Simulation summary

We ran GGA-PBEsol on manganese replacing molybdenum in ordered MoAs0.5P0.5 (P-6m2, no. 187) (substitution level 1/18) and found that its energy of substitution is 0.67 eV.

When an AgNiPt4(110) slab (P4/mmm, no. 123) (t_film = 5.8 Å) is calculated with HSE03 (remark: doubtful), the E_vac − EF is 5.08 eV.

When Ag2CuIn (C2/m, no. 12) is calculated with GGA-PBEsol, the volume is 16.4 A^3/atom.

We ran HSE06 hybrid DFT on the (11-20) surface of SrRuNiO6 (P312) (5.0 Å film) and found that its calculated band gap is 1.91 eV.